When intermetallic Fe3Pd5 (space group Cmmm) is calculated with r²SCAN+rVV10, the electronic density of states near the Fermi level (within about 0.4 eV) is 0.679 states/eV per atom, the spin polarization near EF is -61.88 % and the largest atomic spin magnetic moment is 3.437 Bohr magnetons.